Calculated properties

Mg3CdTe4 [P-43m], Rh on Mg's site, an ordered alloy by r2SCAN+rVV10 (remark: the spin is unsure) -> number of unpaired electrons (q = +2) 1, number of unpaired electrons (q = 0) 3, number of unpaired electrons (q = -1) 2, local magnetic moment on the Rh atom in charge state +2, within its PAW sphere 0.51 μ_B, local magnetic moment on the Rh atom in charge state 0, within its PAW sphere 1.75 μ_B, local magnetic moment on the Rh atom in charge state -1, within its PAW sphere 1.39 μ_B
hafnium zirconate (HfZrO4) [P2_1], Ce_{Hf}, an ordered alloy by r²SCAN -> number of unpaired electrons (q = 0) 0.0, number of unpaired electrons (q = -1) 1, number of unpaired electrons (q = -2) 0.0, number of unpaired electrons (q = -3) 1
GaAlSb2 [P-4m2], Na_{Al}, an ordered alloy by r2SCAN+rVV10 -> number of unpaired electrons (q = 0) 0.0, number of unpaired electrons (q = -1) 1, number of unpaired electrons (q = -2) 0.0, local magnetic moment on the Na atom in charge state -1, within its PAW sphere 0.01 μ_B
cristobalite-like GeSe2 [I-42d], Bi on Se's site by r2SCAN+rVV10 -> number of unpaired electrons (q = +1) 0.0, number of unpaired electrons (q = 0) 1, number of unpaired electrons (q = -1) 0.0, local magnetic moment on the Bi atom in charge state 0, within its PAW sphere 0.50 μ_B
wurtzite beryllia, Re_{Be} by r²SCAN (remark: the spin is unsure) -> number of unpaired electrons (q = +4) 1, number of unpaired electrons (q = +3) 2, number of unpaired electrons (q = +2) 1, number of unpaired electrons (q = +1) 0.0, number of unpaired electrons (q = 0) 1, number of unpaired electrons (q = -1) 2
ferroelectric LiNbO3 [R3c], Rh on Nb's site by r²SCAN (remark: the spin is unsure; a lower state may be missing) -> number of unpaired electrons (q = -3) 1, local magnetic moment on the Rh atom in charge state -3, within its PAW sphere 0.39 μ_B
hexagonal molybdenum(IV) telluride, Na_{Mo} by r2SCAN+rVV10 (remark: the spin is unsure) -> number of unpaired electrons (q = +1) 0.0, number of unpaired electrons (q = -2) 3, local magnetic moment on the Na atom in charge state -2, within its PAW sphere 0.00 μ_B
ScAl7N8 [Cm], Li_{Al}, an ordered alloy, on the 2a site with 4 N neighbours at a mean 1.91 Å by r²SCAN (remark: a lower state may be missing; the spin is unsure) -> number of unpaired electrons (q = 0) 0.0, number of unpaired electrons (q = -1) 1, number of unpaired electrons (q = -2) 0.0
tetraboron carbide (B4C) [Cm], Ag_{i} by r²SCAN (remark: the spin is unsure; a lower state may be missing) -> number of unpaired electrons (q = +1) 0.0, number of unpaired electrons (q = -1) 0.0
Ge4SeS3 [P-1], Nb on Ge's site, an ordered alloy, on the 2i site with 3 S neighbours at a mean 2.44 Å by r2SCAN+rVV10 (remark: the spin is unsure) -> number of unpaired electrons (q = +2) 1, number of unpaired electrons (q = +1) 2, number of unpaired electrons (q = 0) 3, number of unpaired electrons (q = -1) 2, number of unpaired electrons (q = -2) 1, local magnetic moment on the Nb atom in charge state +2, within its PAW sphere 0.79 μ_B
CuAu-I GaAlAs2, B_{i}, an ordered alloy by r²SCAN (remark: the spin is unsure; a lower state may be missing) -> number of unpaired electrons (q = +1) 0.0, number of unpaired electrons (q = 0) 1, number of unpaired electrons (q = -1) 0.0, local magnetic moment on the B atom in charge state 0, within its PAW sphere 0.19 μ_B
tetragonal barium titanium oxide, Y_{Ti} by r²SCAN (remark: the perfect host is probably unstable at 0 K) -> number of unpaired electrons (q = +1) 0.0
zinc-blende ZnS, Ba_{Zn} by r²SCAN -> number of unpaired electrons (q = +2) 0.0, number of unpaired electrons (q = +1) 1, number of unpaired electrons (q = 0) 0.0, local magnetic moment on the Ba atom in charge state +1, within its PAW sphere 0.03 μ_B
InAl3P4 [P-43m], Cu_{In}, an ordered alloy by r²SCAN (remark: the spin is unsure) -> number of unpaired electrons (q = -1) 1, number of unpaired electrons (q = -2) 0.0, local magnetic moment on the Cu atom in charge state -1, within its PAW sphere 0.29 μ_B
MgZn7Se8 [F-43m], Au_{Mg}, an ordered alloy by r²SCAN (remark: the spin is unsure) -> number of unpaired electrons (q = +1) 2, number of unpaired electrons (q = 0) 1, number of unpaired electrons (q = -1) 0.0, local magnetic moment on the Au atom in charge state +1, within its PAW sphere 0.35 μ_B
MgZnO2 [Pmc2_1], Ru_{i}, an ordered alloy by r²SCAN (remark: the spin is unsure; a lower state may be missing) -> number of unpaired electrons (q = +4) 2, number of unpaired electrons (q = +3) 1, number of unpaired electrons (q = +2) 0.0, number of unpaired electrons (q = +1) 3, number of unpaired electrons (q = 0) 2, local magnetic moment on the Ru atom in charge state +4, within its PAW sphere 1.47 μ_B